α-cristobalite SiO2(101) with a single-silanol density of 4.9 nm⁻², band of the O-H stretch of hydrogen-bonded OH bonded to Si (one mode per cell) at the reacting site after the step O-MoCl4* + H2O → O-MoCl3(OH)* + HCl (earlier: MoCl5 binds at O-H and loses Cl as HCl), 1.6 nm² cell | r2SCAN+rVV10 (remark: not checked against measurements; the product may have lower forms) | IR band intensity per simulation cell (electric field along the surface normal): 130 km/mol
bare Ru(0001), band of the antisymmetric Ru-N stretch of NH bonded to N and two Ru (mixed with the skeletal bend at NH bonded to N and two Ru; one mode per cell) at the reacting site after the step N2H4 → NHNH2* + H* (N2H4 dissociates at a bond to H), 1.0 nm² cell | rev-vdW-DF2 (remark: not checked against measurements; the product may have lower forms) | IR band intensity per simulation cell (electric field along the surface normal): 0.0 km/mol
Si(110), with one H on each top Si atom, band of the Si-H stretch of SiH bonded to three Si (one mode per cell) at the reacting site before the step Si-H* + HfCl4 → Si-HfCl3* + HCl, 1.3 nm² cell | PBEsol (remark: not checked against measurements; rough, from few k-points) | infrared intensity per cell, sum of the two in-plane polarizations: 64 km/mol
hydroxylated monoclinic HfO2(-111) slab carrying 2.3 bridging and 2.3 terminal OH groups per square nanometer, band of the O-H stretch of OH bonded to two Hf (one mode per cell) at the reacting site after the step O-H* + HfBr4 → O-HfBr3* + HBr, 1.3 nm² cell | PBEsol (remark: not checked against measurements; the product may have lower forms) | IR band intensity per simulation cell (electric field along the surface normal): 0.2 km/mol